According to HSE06, Y on Ge's site in diamond-cubic Ge in Fd-3m (at the measured lattice, charge 0, spin 1/2, about C3v symmetry, nucleus: Ge with 4 Ge at 2.46 to 2.52 Å, 2.52 Å from the atom with the most spin, mean of 3 alike) (remark: this charge is never the stable one; probably depends on the cell's size; sensitive to the k-mesh; the isotropic part lacks core polarization) has an isotropic ⁷³Ge hyperfine coupling a of -11.1 MHz and an axial ⁷³Ge hyperfine coupling b (A∥ = a + 2b) of -1.64 MHz.